{"formula": "Ba5 O6 Sn1", "case": "sheet, at the lattice parameters of Pb5SnO6", "xc": "DFT-PBE", "⟨dNN⟩ [Å]": 2.317, "height difference Δz between the highest and lowest atoms [Å]": 3.030, "average of the 4 shortest interatomic distances from the Ba site [Å]": 2.448}
{"formula": "Cd1 Hg1 S1 Te1", "sg": "No. 160", "case": "applied [1-100]–[0001] shear of +0.75%", "xc": "DFT-PBEsol", "⟨dNN⟩ [Å]": 2.602, "d_min(Te–first shell) [Å]": 2.764, "distance from Te to its farthest first-shell neighbor [Å]": 2.815}
{"formula": "La2 Mn1 Sb4", "sg": "No. 115", "case": "applied [100]–[001] shear of +3.6%", "xc": "DFT-PBEsol", "⟨dNN⟩ [Å]": 2.901, "d_min(Sb–first shell) [Å]": 2.563, "distance from Sb to its farthest first-shell neighbor [Å]": 3.407}
{"formula": "NaCaAsO4", "sg": "Pnma", "case": "+4.5% biaxial strain in the (001) plane, other dimensions held", "xc": "DFT-PBE", "⟨dNN⟩ [Å]": 1.935, "d_min(O–first shell) [Å]": 1.710, "distance from O to its farthest first-shell neighbor [Å]": 1.738}
{"formula": "Ge1 Hf3 O8", "sg": "No. 115", "case": "at the lattice parameters of Hf3ZrO8", "xc": "DFT-PBE", "⟨dNN⟩ [Å]": 2.031, "average of the 4 shortest interatomic distances from the Ge site [Å]": 2.006}
{"formula": "In2TeSe", "case": "sheet, +0.75% biaxial strain in its plane", "xc": "DFT-r2SCAN", "⟨dNN⟩ [Å]": 2.755, "height difference Δz between the highest and lowest atoms [Å]": 5.387, "d_min(Se–first shell) [Å]": 2.699, "distance from Se to its farthest first-shell neighbor [Å]": 2.699}
{"formula": "Mg1 Mn1 Te2", "sg": "No. 156", "case": "at the lattice parameters of MgZnTe2", "xc": "DFT-PBEsol", "⟨dNN⟩ [Å]": 2.680, "average of the 4 shortest interatomic distances from the Mn site [Å]": 2.673}
{"formula": "Al1 As1", "sg": "No. 186", "case": "at the lattice parameters of AlP", "xc": "DFT-PBEsol", "⟨dNN⟩ [Å]": 2.367, "average of the 4 shortest interatomic distances from the As site [Å]": 2.369}
{"formula": "Mo1 Pt4 Si6 Zr1", "sg": "No. 6", "case": "uniaxial ε_[001] = +1.5%, ε⊥ = 0", "xc": "DFT-PBEsol", "⟨dNN⟩ [Å]": 2.462, "d_min(Si–first shell) [Å]": 2.404, "distance from Si to its farthest first-shell neighbor [Å]": 2.901}
{"formula": "Cu1 Mn3 Zn4", "sg": "No. 229", "case": "-3% equibiaxial strain in (111), other strain components zero", "xc": "DFT-PBE", "⟨dNN⟩ [Å]": 2.532, "d_min(Zn–first shell) [Å]": 2.532, "distance from Zn to its farthest first-shell neighbor [Å]": 2.602}
{"formula": "N5 Nb4 Ta1", "sg": "No. 8", "case": "+3% equibiaxial strain in (001), other strain components zero", "xc": "DFT-r2SCAN", "⟨dNN⟩ [Å]": 2.237, "d_min(Nb–first shell) [Å]": 2.235, "distance from Nb to its farthest first-shell neighbor [Å]": 2.306}
{"formula": "MnAl2Te4", "sg": "I-42m", "case": "+1.8% shear strain between [001] and [100]", "xc": "DFT-PBE", "⟨dNN⟩ [Å]": 2.669, "d_min(Mn–first shell) [Å]": 2.710, "distance from Mn to its farthest first-shell neighbor [Å]": 2.718}